First-principles data

With r²SCAN-D4//ωB97X-D3(BJ), we obtain for the gas-phase DEA reaction CHFBrI + e⁻ → CFBrI + H⁻ (remark: not checked against measurements) a thermodynamic threshold energy at 0 K of 3.13 eV.
Calculations on the gas-phase dissociative ionization e⁻ + InMe3(PMe3) → InMe2(PMe3) + CH3⁺ + 2 e⁻ with B2GP-PLYP-D3(BJ)//ωB97X-D3(BJ) (remark: not checked against measurements) yield a thermodynamic threshold energy at 0 K of 12.53 eV.